When Ca on Al's site next to Si on Al's site in wurtzite AlN (P63mc) (in its lowest form at each charge) is calculated with r2SCAN (remark: not checked against measurements), the minimum principal component of the elastic dipole tensor, charge state +1, Fermi level at the valence band maximum (positive for expansion) is 7.5 eV, the elastic dipole P_mid (intermediate eigenvalue, positive for outward expansion of the crystal), charge +1, EF = VBM is 11.0 eV and the largest principal value of the elastic dipole tensor in charge state +1 with the Fermi level at the VBM (positive for lattice expansion) is 14.4 eV.